First-principles data

Q: What does r2SCAN meta-GGA give for ThAl₃ (space group P6₃/mmc)?
A: The elastic constant (C11) is 128 GPa, the elastic constant (C12) is 74.2 GPa, the elastic constant (C13) is 59.3 GPa, the elastic constant (C33) is 164 GPa and the elastic constant (C44) is 77.2 GPa.

Q: What does r2SCAN+rVV10 give for C15H13ClNO2PSe (space group P-1)?
A: The electrons per atom (filled shells, O 2p) is 4.6, the band centre from the valence band top (filled shells, O 2p) is -4.19 eV, the electrons per atom (filled shells, N 2p) is 3.6, the band centre from the valence band top (filled shells, N 2p) is -5.37 eV, the electrons per atom (filled shells, Se 4p) is 4.5 and the band centre from the valence band top (filled shells, Se 4p) is -0.80 eV.

Task: estimate the r2SCAN meta-GGA result for ZrIrGa (space group P-62m).
Answer: elastic constant (C11) 284 GPa, elastic constant (C12) 127 GPa, elastic constant (C13) 159 GPa, elastic constant (C33) 182 GPa and elastic constant (C44) 86.7 GPa

Q: What does r2SCAN meta-GGA give for Hf₂NiIr₃Si₄ (space group P-4m2)?
A: The reflectance (450 nm) is 46 %, the reflectance (550 nm) is 47 %, the reflectance (633 nm) is 51 % and the reflectance (650 nm) is 51 %.

Task: estimate the r2SCAN meta-GGA result for Sc₄C₂BiP (space group P-6m2).
Answer: mean Bader charge (Sc) 1.70 e, mean Bader charge (C) -2.20 e, mean Bader charge (Bi) -0.87 e and mean Bader charge (P) -1.52 e

Task: estimate the r2SCAN meta-GGA result for ZrCu3Zn2 (space group P63/mmc).
Answer: interband ε2 (0.5 eV) 70, interband ε2 (0.75 eV) 40, interband ε2 (1 eV) 40, interband ε2 (1.25 eV) 40, interband ε2 (1.5 eV) 32 and interband ε2 (2 eV) 16

Task: estimate the r2SCAN meta-GGA result for SrHg₂CdF₈ (space group I-4m2).
Answer: hole mass (in the ab plane) 4.8 m_e and hole mass (along c) 7.2 m_e

Task: estimate the r2SCAN meta-GGA result for Nb₂CoRu₅B₂ (space group P4/mbm).
Answer: magnetic moment 0.35 μB/atom

Q: What does r2SCAN meta-GGA give for Fe₂Co₄GaSi (space group R-3m)?
A: The field gradient Vzz (Fe) is 0.12 ×10²¹ V/m², the field gradient's asymmetry (Fe) is 0.00, the field gradient Vzz (Ga) is 0.47 ×10²¹ V/m², the field gradient's asymmetry (Ga) is 0.00, the quadrupole coupling size (Ga) is 1.96 MHz and the highest NQR line (Ga) is 0.981 MHz.

Task: estimate the r2SCAN meta-GGA result for La₂Ni₄AlP₃ (space group P-4m2).
Answer: nearest neighbours (Ni–P) 2.35 Å, nearest neighbours (Ni–Al) 2.37 Å and nearest neighbours (La–P) 3.06 Å

Task: estimate the r2SCAN+rVV10 result for Pb7SnTe8 (space group Fm-3m).
Answer: electron effective mass 0.21 m_e

Q: What does r2SCAN meta-GGA give for BaNiScS₃ (space group P-1)?
A: The energy above hull is 31 meV/atom, the cohesive energy is 5.09 eV/atom and the density is 4.22 g/cm³.